According to GGA-PBEsol, HfMn2P2 [I4/mmm] has a formation energy from the elements of -0.92 eV/atom. According to B3PW91, ZnCdSbN3 [Cm, No. 8] has a theoretical minimum vertical band gap of 1.279 eV and a median photon energy of the optical transitions of 6.371 eV. According to vdW-DF2, tellurium [Pm-3m, No. 221] has a theoretical E_g of 0.00 eV. Measurements on Te (hexagonal, P3121) find a band gap of 0.33 eV. According to HSE, ordered Al0.75Ga0.25O [C2, No. 5] (under biaxial strain of -2% in the (001) plane) has a largest Al–ligand distance in the first coordination shell of 1.973 angstrom and a strain perpendicular to the (001) plane of 0.163 %. According to HSE, P13C2 [R-3m, No. 166] has a theoretical E_g of 0.00 eV. According to r²SCAN, NbCr3Al2C2 [P3m1, No. 156] (under biaxial strain of -3% in the (0001) plane) has an energy difference ΔE with respect to the unstrained lattice of 27.64 meV per atom and an average in-plane stress (σ_xx + σ_yy)/2 (tensile > 0) of -13.00 GPa. According to GGA-PBEsol, AgGa2S3Br [Cm, No. 8] has a volume per atom of 23.4 Å3/atom. At the rVV10 level, SiMnSe4 [C2/m, No. 12] shows a volume per atom of 21.5 Å3/atom. At the r²SCAN level, gold [I4/mmm, No. 139] shows a cell parameter a of 3.507 angstrom, a lattice parameter c of 2.887 angstrom, a calculated density of 18.41 g/cm³ and an average nearest-neighbour interatomic distance of 2.870 angstrom. As measured, Au (fc cubic, Fm-3m) has a density of 19.3 g/cm³ (293 K). At the DFT-LDA level, TiCoGeSi [Pmn21, No. 31] shows a volume per atom of 13.0 Å3/atom. According to LAK, Hf5VC6 [C2/m] has a density of states within about 0.4 eV of the Fermi energy of 0.244 states/eV per atom. At the GGA-PBEsol level, Ca2BiInS5 [Cmc21, No. 36] (pressurized to 6 GPa) shows a theoretical minimum vertical band gap of 1.721 eV. At the rev-vdW-DF2 level, Sr2AsI [R-3m, No. 166] shows a volume per atom of 35.8 Å3/atom. According to r²SCAN+D3(BJ)-ATM, Ta3AgAu [Fmm2, No. 42] (atomic ordering with I4mm symmetry) has a density of states within about 0.4 eV of the Fermi energy of 0.554 states/eV per atom. At the r²SCAN level, Sc2CrMnCSi2 [Cm] (Cm order with 33% unlike pairs) (remark: doubtful) shows a volume per atom of 14.4 Å3/atom. According to GGA-PBEsol, NiAg5In4 [C2/m, No. 12] has a density of states within about 0.2 eV of the Fermi energy of 0.432 states/eV per atom, an isotropic shear modulus μ (Hill approximation) of 14.89 GPa, an isotropic Young's modulus in the Voigt–Reuss–Hill (VRH) scheme of 42.15 GPa, a Poisson's ratio (Hill) of 0.415, a polycrystalline longitudinal elastic wave velocity v_l of 3.412 km/s and a shear sound speed (polycrystalline) of 1.301 km/s.